DFT results

- aqueous cleavage of the B-N bond of B(NH2)(OH)-NHB(NH2)2 (a cluster model of boron nitride) by acid hydrolysis with H3O⁺, 3 additional explicit water molecules, 1 M etchant, associative mechanism: ωB97M-V/C-PCM//B3LYP-D4 (remark: this method missed its lab check; the change with temperature is unreliable; probably overstates the barrier, as another protonated group would leave first) log10 of the Eyring rate per bond in s⁻¹ (80 °C, 1 mol/L of etchant) 4.6, log10 of the Eyring rate per bond in s⁻¹ (160 °C, 1 mol/L of etchant) 5.9
- gaseous PMe2, name: dimethylphosphorus: binary-encounter-Bethe (BEB) theory on Hartree-Fock orbitals with an ωB97M-V threshold (remark: not checked against measurements) total electron-impact ionization cross section at 8 eV 0.00315 Å², total electron-impact ionization cross section at 10 eV 0.341 Å², total electron-impact ionization cross section at 12 eV 0.935 Å², total electron-impact ionization cross section at 15 eV 1.92 Å², total electron-impact ionization cross section at 20 eV 4.12 Å², total electron-impact ionization cross section at 30 eV 7.19 Å²
- HfO2 in the orthorhombic Pbcn structure with 12.5% Fe on the cation sublattice and 3.12% charge-compensating vacancies on the O sublattice, σ = 0, single SQS configuration, Hf28Fe4O62: HSE06 on r2SCAN+rVV10 geometries (remark: not checked against measurements) energy relative to the polar Pca21 phase -1.2 meV per formula unit
- CH3C(O)O adsorbed on Mo(321): RPBE//rev-vdW-DF2 (remark: the same calculation in rev-vdW-DF2 missed its lab check) formation energy (against CH4(g), H2O(g) and H2(g)) 0.74 eV
- pair of neutral N and Y atoms in vacuum, lowest-lying state found, unrestricted orbitals: scalar-relativistic r2SCAN net number of unpaired spins (0.15 Å apart) 2, net number of unpaired spins (0.2 Å apart) 2, net number of unpaired spins (0.25 Å apart) 4, net number of unpaired spins (0.3 Å apart) 2, net number of unpaired spins (0.35 Å apart) 2, net number of unpaired spins (0.4 Å apart) 2
- OH-terminated α-cristobalite SiO2(101), 4.9 single SiOH/nm², reaction O-WF5* + H2O + H2O → O-WF4(OH)* + HF + H2O (co-reactant's ligand exchange; following O-H* + WF6 → O-WF5* + HF; the grafted W is bonded to one O of the surface), 1.63 nm² surface cell: transition-state theory on rev-vdW-DF2//r2SCAN+rVV10 (remark: r2SCAN+rVV10 missed its lab check on barriers; the products lie above the transition state) log10 of the rate constant of crossing the barrier in s⁻¹ (from the adsorbed state, 100 °C) 0.7, log10 of the rate constant of crossing the barrier in s⁻¹ (from the adsorbed state, 200 °C) 3.0, log10 of the rate constant of crossing the barrier in s⁻¹ (from the adsorbed state, 300 °C) 4.5, log10 of the rate constant of crossing the barrier in s⁻¹ (from the adsorbed state, 400 °C) 5.5
- a-InGaZnO (In:Ga:Zn = 1:3:2), Ga atom (bonded to 5 O; 3.48 Å from the defect) at an O vacancy holding two H (charge 0; as two H on metals; the missing O was bonded to 1 Ga and 3 Zn; nearest metals Ga at 1.8 Å, Zn at 2.0 Å, Zn at 2.2 Å, Zn at 2.2 Å and Ga at 3.0 Å): r²SCAN (remark: not checked against measurements; a learned potential made the glass; with the core hole its sign may differ) initial-state Ga 1s binding-energy shift (relative to its element's mean in the defect-free film) 0.15 eV, initial-state Ga 1s binding-energy shift (relative to the same atom without the defect) 0.18 eV
- mono-F-terminated Si(100)-(2×1) (one F bonded to each dimer atom), etch step (*Ge)2SiF2 + F(g) → (*Ge)SiF3 + *Ge• (F• breaking the Si-Ge back bond, from the Si side; once the site has reacted with 1 F2; Ge in place of three of the site's Si neighbours), 1.18 nm² surface cell: r2SCAN+rVV10 (remark: the path was followed in a higher electronic state) length of the new Si-F bond in the product 1.58 Å
- elementary step MoO(NH3)* → MoO* + NH3* on the Mo/N termination of β-Mo2N(001): r2SCAN+rVV10//rev-vdW-DF2 (remark: this method puts whole depositions too far uphill; the program warned about an electronic state) reaction energy (each species adsorbed separately) 0.23 eV
- pair of neutral K and Kr atoms in vacuum, lowest-lying state found, unrestricted orbitals: scalar-relativistic CCSD(T) (remark: unlike r2SCAN's) net number of unpaired spins (1.1 Å apart) 1
- the reaction CH3NC(CH2)NCH3* → CH3NCNCH3* + CH2* on Si-terminated CoSi2(111) precovered with 16.1 Si per nm², 1.12 nm² cell: rev-vdW-DF2 (remark: this method missed its lab check on clean surfaces' barriers; the barrier may be too high, as the path starts above the reactants' lowest state; the surface itself rearranges) activation barrier from the adsorbed reactant 1.94 eV, reverse activation barrier from the separately adsorbed products 0.82 eV
- reaction Ru(EtCp)(dmpd)* + O* → Ru(CH3C(CH)CHC(CH2)CH3)(EtCp)* + OH* on Ru(0001) precovered with 5.0 O per nm², 1.59 nm² cell, dmpd: 2,4-dimethylpentadienyl: rev-vdW-DF2 (remark: this method missed its lab check on clean surfaces' barriers; the clean surface's cell may differ in width) energy of the transition state less that on the clean surface, both relative to the gas 0.63 eV
- zinc-blende GaP (F-43m), Na migration by the interstitial mechanism, path: the lowest for long-range travel, charge +1: PBEsol (remark: not checked against measurements) migration barrier 1.05 eV
- α-In2Se3-type Ga2Se3 monolayer, in a form with sixfold metals and the middle anion centred (AbCaB), on the polar form's lattice: r2SCAN+rVV10 (remark: not checked against measurements) energy relative to the polar form 463.84 meV per 5-atom cell
- pristine Pt(111), one impact of a neutral 4 eV Xe atom, incident axis tilted 45° from the surface normal, two top-layer Pt atoms 0.44 and 1.89 Å off axis, slab T = 0 K, depth from the top host atom (+ below, − above): r2SCAN molecular dynamics (remark: one trajectory, not a mean) kinetic energy of the slab (at 431.4 fs) 0.50 eV
- free-standing ZrO2 slab (parent phase: tetragonal P42/nmc, orientation: (100), cation layers: 8), orientation given for a 3.6 × 3.6 × 5.2 Å bulk cell, 2×1 slab cell, adsorbate-free: r2SCAN+rVV10 (remark: not checked against measurements; the film left that phase as it relaxed, and what it became depends on the search) effective coordination number in cation layer 1 (counted from the surface, mean of both faces) 5.6, effective coordination number in cation layer 2 (counted from the surface, mean of both faces) 6.5, effective coordination number in cation layer 3 (counted from the surface, mean of both faces) 6.3, effective coordination number in cation layer 4 (counted from the surface, mean of both faces) 6.4
- gas-phase reaction HCl + SiH3OSiOSiH3 → SiHCl(OSiH3)2, second reactant: a molecular model of a twofold Si, which is a silylene; surface modeled: silica: ωB97X-D3(BJ) H-Cl distance (broken bond, in the product) 2.90 Å, H-Cl Mayer bond order (broken bond, in the product) 0.00, H-Si distance (new bond in the product) 1.47 Å, H-Si Mayer bond order (new bond in the product) 0.97, Si-Cl distance (new bond in the product) 2.06 Å, Si-Cl Mayer bond order (new bond in the product) 1.12
- gas-phase ion-pair formation e⁻ + GaHMe → GaMe⁺ + H⁻ + e⁻: ωB97M-V//ωB97X-D3(BJ) (remark: not checked against measurements) thermochemical threshold energy at 0 K 8.61 eV
- Nb at the Mo(110)/β-Si3N4(0001) coincidence interface, A = 1.05 nm² per solute, coincidence lattice of 15:2 surface meshes, azimuthal rotation 19.5°, Si3N4 strained by 3.6% and 1.5%: r²SCAN (remark: not checked against measurements; an idealized interface, with no sites tried inside the Si3N4; includes a transfer of charge that parted faces wouldn't have) free-surface segregation energy from a substitutional site in bulk Mo (negative if bound) (solute on the Si3N4 fracture surface) -0.08 eV
- amorphous InGaZnO4 (cooled at 3 K/ps), Ga atom (bonded to 4 O; 3.26 Å from the defect) at interstitial H (charge +1; as a hydroxyl; nearest metals In at 2.3 Å, Zn at 2.4 Å, Zn at 2.4 Å, Ga at 2.7 Å and In at 2.8 Å): HSE06 on r2SCAN geometries (remark: such values missed their lab check; a learned potential made the glass; includes a lasting rearrangement of the glass) quadrupole coupling C_Q of ⁷¹Ga 21.3 MHz
- gas-phase dissociative electron attachment e⁻ + RuCpCl(CO) → RuCp(CO) + Cl⁻: B2GP-PLYP-D3(BJ)//ωB97X-D3(BJ) (remark: not checked against measurements) thermochemical threshold energy at 0 K 0.66 eV
- gas-phase Cl-loss channel [RuCl4]⁺ → [RuCl3]⁺ + Cl: ωB97M-V//ωB97X-D3(BJ) (remark: not checked against measurements) dissociation energy at 0 K 2.26 eV
- hydrogen interstitial near the interface between monoclinic HfO2(001) and amorphous SiO2, 6.3 Å into the amorphous SiO2 from interface 1, bonded to 1 O at charge +1, bonded to 1 Si at charge -1, Fermi level at the VBM of monoclinic HfO2, against H2 molecules: r²SCAN (remark: one site in one model; its depth differs with its charge; not checked against measurements) formation energy (charge -1) 4.78 eV
- In4AsP3 (P-43m, #215), ruthenium interstitial defect, ordered alloy, under the most favorable growth conditions for the defect, Δμ_Ru = -0.78 eV relative to the elemental phase: r2SCAN+rVV10 with HSE06 band edges (remark: a lower state may be missing; an unsure finite-size correction; not checked against measurements) formation energy with Fermi level at valence band top (charge +4) 3.68 eV, formation energy with Fermi level at valence band top (charge +3) 3.29 eV